tetragonal Y2InSn2 (P4/mbm), neutral missing Sn atom (v(Sn)), 30-atom cell, μ_i = μ_i(pure element); PET-OMat-S (machine-learned potential); formation energy: 1.10 eV
CaCu2GeSe4 (I-42m), (100) surface, 12.2 Å film; HSE06; theoretical band gap: 1.89 eV
monoclinic AlGaSSe2 (Cc); r²SCAN; bulk modulus: 33 GPa
triclinic Li6CuB4O10 (P1), neutral missing O atom (v(O)) (site 8 of 10), 42-atom cell, μ_i = μ_i(pure element); SevenNet-0+D3(BJ) (machine-learned potential); formation energy: 5.55 eV
LaOs2Cu2C (P4/mmm); r²SCAN; volume: 15.4 Å³/atom
Hf2Zr4TiN7 (Cm), neutral N vacancy (site 4 of 7), 42-atom cell, from the pure elements; r²SCAN; formation energy: 3.19 eV
Magnéli phase Ti6O11 (P-1); r²SCAN; formation energy: -3.29 eV/atom [measured: formation enthalpy = -5248.1 kJ/mol, or -3.1996 eV/atom (298 K)]
cubic Nb6PdGa (Pm-3), neutral C interstitial defect (C(i)), 32-atom simulation cell; r²SCAN; density of states within about 0.4 eV of the Fermi level: 0.999 states/eV per atom